[PET-OMat-S (machine-learned potential)] DyLuZn17 (space group R3m): isotropic shear modulus μ (Hill approximation) = 43.99 GPa, Young's modulus (Voigt–Reuss–Hill average) = 111.3 GPa, highest zone-center phonon frequency of the computed cell = 250.5 1/cm, Poisson's ratio (Voigt–Reuss–Hill average) = 0.265, longitudinal wave speed cL in a polycrystal = 4.166 km/s, aggregate shear-wave velocity VS = 2.356 km/s